Calculated properties

CeCo4B4-type Rh₄HoB₄
functional: r2SCAN with the coupling to phonons
electronic heat capacity coefficient γel (r2SCAN functional): 22.35 mJ/(mol K²)

AlInSi₂O₆ (I4₁/a, tetragonal)
functional: r2SCAN
theoretical density: 3.19 g/cm3
energy relative to competing phases: 41 meV/atom
crystal binding energy relative to isolated atoms: 6.00 eV per atom

kesterite SnFeAg₂S₄, (213) face
functional: r2SCAN
remark: may be polar
specific surface energy: 0.4 J m-2

Al₄GaSb₅ (Imm2, orthorhombic)
functional: r2SCAN+rVV10
theoretical density: 4.50 g/cm3
energy relative to competing phases: 1 meV/atom
crystal binding energy relative to isolated atoms: 3.43 eV per atom

RhSm₂Ca₅ (P2₁/m, monoclinic)
functional: PBEsol
remark: 4f levels left out
calculated Eg: 0.0 eV

YCa₂S₃ (P-3m1, trigonal)
functional: r2SCAN+rVV10
calculated Eg: 0.0 eV

Sc₂Y₂Te₃Se₂S₂ (P2/m, monoclinic)
functional: strained cells' stresses (r2SCAN)
longitudinal modulus CL as entered in AMSET: 61 GPa

Ta3V2CrC (Fd-3m)
functional: r2SCAN
formation energy per atom: -0.3 eV per atom

Be₅ZnTe₆ (P3m1, trigonal)
functional: r2SCAN
shear elastic modulus: 38 GPa
Young's modulus of elasticity: 94 GPa

Cs3SrSiS4I (C2/c)
functional: HSE06
calculated minimum direct energy gap: 4.20 eV
calculated band gap including spin-orbit coupling: 4.14 eV

MgSr₃Ge₂O₈ (C2/c, monoclinic)
functional: r2SCAN
shear elastic modulus: 54.6 GPa
Young's modulus of elasticity: 138 GPa

Be2GeSiN4 (I-4)
functional: r2SCAN with independent particles and HSE06's gap
Abbe number (νd): 47.9
variation of the optical absorption onset with polarisation: 0.14 eV
ε∞ (IPA): 4.42
maximum theoretical power conversion efficiency (PCE) of a solar absorber layer 500 nm thick: 0.0 %
absorption coefficient at 589 nm: 0.00 per μm

Pb₈BaRb₆O₁₂ (R3, rhombohedral)
functional: r2SCAN
formation energy per atom: -1.5 eV per atom

CsGe₇P₁₅ (R3m, rhombohedral)
functional: r2SCAN+rVV10
net spin moment: 0.0 μB per atom

ZnAlAsSe (Pmm2)
functional: r2SCAN+rVV10
mean atomic volume: 23 A^3/atom

Hf₇Ni₃S₁₄ (P-3, trigonal), temperature: 300, bands: hse06, doping: 20
functional: r2SCAN's bands fitted to HSE06's (with spin-orbit coupling)
signed HSE06+SOC energy gap of the underlying bands (negative = overlap): 0.31 eV